r²SCAN predicts that NaBi (space group P4/mmm) has a volume of 28.2 Å³/atom.